First-principles data

MFM capacitor at V = 0 (film: Pca21 Hf₀.₅Zr₀.₅O₂ (001), both electrodes: IrO₂ (100) with O termination), 8 cation planes thick, ordered alloy, rutile IrO2 strained to fit the film, abrupt single-domain model, polarization counted from cubic fluorite, with 1/2 N added for each outermost cation at its top interface, polarized away from the top interface, at the interface that the polarization points away from
functional: r2SCAN+rVV10
remark: not checked against measurements; an electrode reconstructed; the film reconstructed here
interfacial Hf–Ir contact density (Hf in the film, Ir in the electrode): 3.8 per nm²
shortest contact distance between film Hf and electrode Ir atoms: 3.15 Å
average length of interfacial contacts between Hf atoms of the film and Ir atoms of the electrode: 3.39 Å